Computed values

Within r2SCAN, the complex formed by Ta substituting for Hf and Ba substituting for Hf in monoclinic hafnia (No. 14) (net magnetization 0 μB (q = -1), 1 μB (q = -2)) (remark: from an extrapolated curve; such values missed their lab check) is found to have an E<sub>rel</sub> (q = -2, from the q = -1 geometry) of 0.76 eV and a mean number of phonons emitted (Huang–Rhys factor) on relaxing in charge state -2 from the charge -1 geometry of 19.